Calculations on As substituting for Te (next to 2 Bi and 4 Sb) in a sheet of BiSbTe3 (8.33% As) with DFT-PBE yield a work function of 5.15 eV.

With DFT-PBEsol, we obtain for the (100) facet of Ge2 Mo1 Si2 Ti1 (space group No. 5) (film 8.4 angstroms in thickness) a work function of 4.44 eV.

With DFT-PBE, we obtain for the (100) facet of O1 Te1 V1 (space group No. 65) (film 12.8 angstroms in thickness) a work function of 4.97 eV.

Experiment gives Ni2 Si1 (Pnma) a work function of 4.79 eV (polycrystal). With DFT-PBE, we obtain for the (110) facet of Ni2 Si1 (space group No. 225) (film 9.4 angstroms in thickness) a work function of 4.89 eV.

With DFT-PBE, we obtain for a (110) film of TaC (about 8 Å thick, with Nb for the outermost Ta) a work function of 3.92 eV.

Calculations on the (101̄0) facet of Li4 P2 Sr1 (space group No. 166) (film 3.7 angstroms in thickness) with DFT-PBE yield a work function of 2.39 eV.

Calculations on the (100) facet of Al4 Au1 Cu1 (space group No. 97) (film 6.2 angstroms in thickness) with DFT-PBEsol yield a work function of 4.48 eV.

In the lab, Sm (rhombohedral, R-3m) shows a work function of 2.7 eV. Calculations on the (0001) facet of Sm (space group No. 166) (film 6.1 angstroms in thickness) with DFT-PBE yield a work function of 2.89 eV.

With DFT (LDA), we obtain for the (100) facet of ordered TiGe₀.₅Si₁.₅ (space group No. 5) (film 6.3 angstroms in thickness) a work function of 4.45 eV.

With DFT-PBEsol, we obtain for the (100) facet of Ge1 Si3 Ti1 Zr1 (space group No. 5) (film 6.5 angstroms in thickness) a work function of 4.15 eV.

Calculations on the (100) facet of Pb2 Pd1 (space group No. 140) (film 10.5 angstroms in thickness) with DFT (LDA) yield a work function of 4.17 eV.

With PBE+D3(BJ), we obtain for a sheet of HfSTe (space group P3m1) (3 layers) a work function of 4.65 eV.

Calculations on the (010) facet of ordered Hf₀.₅Zr₀.₅Si (space group No. 26) (film 15.9 angstroms in thickness) with DFT-PBEsol yield a work function of 3.92 eV.

Calculations on the (0001) facet of Cd3 Sc1 (space group No. 194) (film 9.6 angstroms in thickness) with DFT-PBEsol yield a work function of 4.01 eV.

With DFT-PBE, we obtain for the (100) facet of As1 Fe1 Sb1 (space group No. 31) (film 7.5 angstroms in thickness) (remark: doubtful) a work function of 4.40 eV.

Measurements on the (0001) surface of Ti (P63/mmc) find a work function of 4.45 eV (hcp, (0001) face). With DFT-PBEsol, we obtain for the (0001) facet of alpha-Ti (space group No. 194) (film 9.2 angstroms in thickness) a work function of 4.55 eV.

Calculations on a thin film exposing the (110) face of Co1 Ni1 Si2 (~9 Å thick ({110} of the parent tetragonal lattice)) with DFT-r2SCAN yield a work function of 4.95 eV.

With DFT-PBE, we obtain for the (100) facet of Ge1 Ni1 Pd1 Si1 (space group No. 31) (film 3.5 angstroms in thickness) a work function of 4.64 eV.

With DFT (LDA), we obtain for the (010) facet of N3 Nb1 Ti2 (space group No. 71) (film 4.3 angstroms in thickness) a work function of 3.24 eV.

Calculations on the Al_Ge defect in a sheet of Ge1 Se1 (dopant: Al, 25%) with MS2 yield a work function of 3.70 eV.

With DFT-PBE, we obtain for the (100) facet of Cu2 Se2 Tl1 (space group No. 139) (film 3.8 angstroms in thickness) a work function of 4.85 eV.

Calculations on the (110) facet of B2 Co1 Fe3 (space group No. 42) (film 3.6 angstroms in thickness) with DFT (LDA) yield a work function of 4.32 eV.

With DFT-PBEsol, we obtain for a thin film exposing the (010) face of ordered Sc₀.₅In₀.₅N (≈8-Å-thick layer, film plane {110} in the underlying cubic frame, outermost Sc exchanged for Y) a work function of 3.70 eV.

With DFT (LDA), we obtain for a thin film exposing the (001) face of Hg1 Na1 (thickness ~8 Å, Au replacing the outermost Hg atoms) a work function of 3.45 eV.

Calculations on a 2D sheet of Br6 Fe1 V1 (space group No. 146) (number of layers: 1) with rev-vdW-DF2 (remark: not the ground state) yield a work function of 5.98 eV.

With DFT (LDA), we obtain for a thin film exposing the (110) face of Au3 Cu1 In2 (thickness ~8 Å, Ga replacing the outermost In atoms) a work function of 5.00 eV.

With DFT-PBE, we obtain for the (100) facet of Pt1 Zn1 Zr4 (space group No. 12) (film 16.1 angstroms in thickness) (remark: doubtful: the cell's symmetry or starting geometry may have kept it from a lower structure) a work function of 3.16 eV.

Calculations on a 2D sheet of Nb1 S2 Te2 W1 with DFT-r2SCAN (remark: doubtful) yield a work function of 4.92 eV.

Experiment gives ZrAl3 (phase not stated) a work function of 3.31 eV (1400 K, approximate). With DFT-r2SCAN, we obtain for the (100) facet of tetragonal ZrAl₃ (film 6.0 angstroms in thickness) a work function of 4.37 eV.

With DFT-PBEsol, we obtain for the (101̄0) facet of N3 Ti1 Zr2 (space group No. 164) (film 8.2 angstroms in thickness) a work function of 3.68 eV.

With DFT (LDA), we obtain for the (100) facet of Cu2Sb-type Fe₂As (film 3.7 angstroms in thickness) a work function of 4.66 eV.

With DFT-PBE, we obtain for the (010) facet of Ga1 Pd2 (space group No. 62) (film 8.2 angstroms in thickness) a work function of 4.57 eV.